## Sc4O5 (I4/m, No. 87), neutral O vacancy (5-fold site), supercell size: 36 atoms, chemical potential limit: Sc-rich
DFT-r2SCAN results
E_form: 0.7 eV

## LaAu3In4 (P4/mmm, No. 123), neutral In self-interstitial, relative to the pure elements, supercell of 32 atoms
PET-OMat-S (machine-learned potential) results
E_form: 1.1 eV

## Mn2CoPd2Ni3 (Pmm2, No. 25), neutral Ni vacancy (next to 4 Mn, 2 Ni and 6 Pd), relative to the pure elements, supercell of 32 atoms
r2SCAN+rVV10 results
remark: doubtful: it includes the strain energy of another functional's geometry
E_form: 1.4 eV

## HfPtAl (P-62c), neutral Al vacancy, 36-atom cell, from the pure elements
DFT-HSE06 results
remark: doubtful: it includes the strain energy of another functional's geometry
E_form: 3.1 eV

## ScZrIrAg (F-43m), neutral Zr-on-Ag antisite, 32-atom cell, from the pure elements
MS-PBEl results
remark: doubtful: it includes the strain energy of another functional's geometry
E_form: 0.8 eV

## Hf2TiCrN4 (I-4m2, No. 119), neutral antisite Cr on the Ti sublattice, relative to the pure elements, supercell of 32 atoms
DFT-r2SCAN results
remark: doubtful
E_form: 2.2 eV

## HfWN (P3m1, No. 156), neutral Hf vacancy, relative to the pure elements, supercell of 27 atoms
DFT-r2SCAN results
E_form: 2.9 eV

## MgZr2Ti (P4/mmm, No. 123), neutral H interstitial, relative to the pure elements, supercell of 36 atoms
DFT-r2SCAN results
E_form: -0.8 eV

## Mg5Sc3 (I4/mmm, No. 139), neutral antisite Mg on the Sc sublattice (8-fold site), supercell size: 32 atoms, chemical potential limit: Mg-rich
OFR2 results
remark: doubtful: it includes the strain energy of another functional's geometry
E_form: 0.3 eV

## indium(III) phosphate (InPO4) (I41/amd, No. 141), neutral O vacancy, relative to the pure elements, supercell of 36 atoms
MACE-MPA-0+D3(BJ) (machine-learned potential) results
E_form: 4.3 eV

## MgB2GeO6 (R-3, No. 148), neutral B vacancy, relative to the pure elements, supercell of 40 atoms
DFT-r2SCAN results
E_form: 10.7 eV

## TaW2Mo5 (I4/mmm, No. 139), neutral antisite W on the Ta sublattice, relative to the pure elements, supercell of 32 atoms
DFT-PBEsol results
E_form: 0.5 eV

## Ti6Ga2N (P4/mmm), neutral Ga-on-Ti antisite (14-fold site), 36-atom cell, from the pure elements
DFT-r2SCAN results
E_form: 2.5 eV

## Ru2RhCo3Al6 (Pm), neutral Al-on-Ru antisite (site 1 of 2), 36-atom cell, from the pure elements
r2SCAN+rVV10 results
remark: doubtful: it includes the strain energy of another functional's geometry
E_form: 1.4 eV

## TaCoAl5 (P4/mmm), neutral Ta vacancy, 28-atom cell, from the pure elements
DFT-HSE06 results
remark: doubtful: it includes the strain energy of another functional's geometry
E_form: 0.0 eV

## Ir3Rh2 (I4/mmm), neutral Ir vacancy (next to 4 Ir and 8 Rh), 25-atom cell, Rh-rich
MS-B86bl results
remark: doubtful: it includes the strain energy of another functional's geometry
E_form: 1.8 eV

## Ti2InS (R3m, No. 160), neutral In vacancy, relative to the pure elements, supercell of 28 atoms
DFT-PBEsol results
E_form: 2.5 eV

## ordered Hf0.5Zr1.5N (P-3m1, No. 164), neutral Zr self-interstitial, relative to the pure elements, supercell of 36 atoms
DFT-PBEsol results
E_form: 5.7 eV

## PbCd2STe2 (P3m1, No. 156), neutral Pb vacancy, relative to the pure elements, supercell of 24 atoms
DFT-PBEsol results
E_form: 1.9 eV

## FeNi2InC (P4/mmm, No. 123), neutral C vacancy, relative to the pure elements, supercell of 30 atoms
DFT-PBEsol results
remark: not the ground state; doubtful
E_form: 0.2 eV

## Cd3HgZnS5 (P1), neutral Zn-on-Cd antisite (site 1 of 3), 30-atom cell, from the pure elements
PET-OMAD-S (machine-learned potential) results
E_form: -0.3 eV

## TaNb2WSe8 (Imm2, No. 44), neutral Se vacancy (site 2 of 4), relative to the pure elements, supercell of 24 atoms
PET-OMat-S (machine-learned potential) results
remark: doubtful: it includes the strain energy of another functional's geometry
E_form: 2.4 eV

## Ta6PtSn (Pm-3, No. 200), neutral antisite Sn on the Pt sublattice, relative to the pure elements, supercell of 32 atoms
DFT-PBEsol results
E_form: 1.0 eV

## Cu2NiSnO4 (P2/m, No. 10), neutral O self-interstitial, relative to the pure elements, supercell of 32 atoms
N12 results
remark: doubtful: it includes the strain energy of another functional's geometry
E_form: 0.1 eV

## GaAl2P2As (Cm, No. 8), neutral P vacancy (next to 2 Al and 2 Ga), relative to the pure elements, supercell of 36 atoms
DFT-PBEsol results
E_form: 3.6 eV

## SrZrN2 (R-3m, No. 166), neutral Sr vacancy, relative to the pure elements, supercell of 52 atoms
PET-OMat-S (machine-learned potential) results
E_form: 3.4 eV

## LaSnSe (I4/mmm), neutral Se vacancy, 30-atom cell, from the pure elements
DFT-r2SCAN results
E_form: 3.5 eV

## ZrAuCu4 (F-43m, No. 216), neutral antisite Cu on the Zr sublattice, relative to the pure elements, supercell of 24 atoms
DFT-r2SCAN results
E_form: 2.5 eV

## LaAu4Ga3 (P4/mmm, No. 123), neutral antisite Ga on the Au sublattice, relative to the pure elements, supercell of 32 atoms
DFT-r2SCAN results
E_form: 0.2 eV

## Sc2GaAl2N5 (Imm2, No. 44), neutral Al vacancy (site 2 of 2), relative to the pure elements, supercell of 50 atoms
DFT-r2SCAN results
E_form: 8.9 eV

## Ba2SrB2O6 (C2/m, No. 12), neutral Cu interstitial, relative to the pure elements, supercell of 33 atoms
DFT-HSE06 results
remark: doubtful: it includes the strain energy of another functional's geometry
E_form: 4.7 eV

## Au12AgZn3 (P4/mmm, No. 123), neutral Au self-interstitial, relative to the pure elements, supercell of 32 atoms
optB86b-vdW results
remark: doubtful: it includes the strain energy of another functional's geometry
E_form: 2.6 eV